Simulation summary

When KInO2 (R-3m) is calculated with DFT-HSE06, the theoretical energy band gap is 3.74 eV.

We ran PBE0 on alpha-trilithium nitride (biaxially strained by -2.4% in the (0001) plane) and found that its theoretical energy band gap is 2.72 eV. Experiment gives unstrained Li3N (P6/mmm) a band gap of 2.2 eV (300 K).

When ZrNb2N (P4/nmm) is calculated with HSE12s, the theoretical energy band gap is 0.00 eV.

When Ag2AsOF5 (Imm2, no. 44) (biaxially strained by -2% in the (001) plane) is calculated with LAK, the theoretical energy band gap is 1.86 eV.

When hcp Zn (P63/mmc) is calculated with DFT (LDA), the theoretical energy band gap is 0.00 eV. In the lab, it shows a band gap of 0 eV (a metal, no gap).

When MgCd4Se5 (I-4, no. 82) is calculated with evGW0@r2SCAN, the theoretical energy band gap is 2.15 eV.

We ran DFT-PBEsol on YIn5AlN7 (R3m) and found that its theoretical energy band gap is 0.73 eV.

When Be3SeTe2 (Cc, no. 9) is calculated with vdW-DF3-opt2, the theoretical energy band gap is 2.04 eV.